Bi$_{2}$O$_{6}$PbTi (R3, rhombohedral)
functional: DFT-r2SCAN
lowest optical phonon at the zone centre (negative if imaginary): 78.40 cm⁻¹

Nb3Si5As (C2)
functional: DFT-PBEsol
density of states within about 0.2 eV of the Fermi level: 0.323 states/eV per atom
shear modulus (Hill average): 141.9 GPa
Young's modulus (Hill average): 337.6 GPa
Poisson's ratio (Hill average): 0.190
longitudinal speed of sound in a polycrystal: 7.707 km/s
transverse speed of sound in a polycrystal: 4.770 km/s